Q: What does r²SCAN give for Ni5Rh4Ru (P3m1, #156)?
A: The net magnetic moment μ is 0.55 μB/atom.

Task: estimate the MS-PBEl result for S8Sn2TiV (P2/m, #10) (+2% biaxial strain parallel to (001)).
Answer: net magnetic moment μ 0.08 μB/atom

Q: What does HSE give for Ba2PrRuO6 (P4/mmm) (+3% uniaxial strain along [100]) (remark: doubtful)?
A: The net magnetic moment μ is 0.30 μB/atom.

Q: What does GGA-PBEsol give for InNi9Sn2 (P-6m2, #187)?
A: The net magnetic moment μ is 0.28 μB/atom.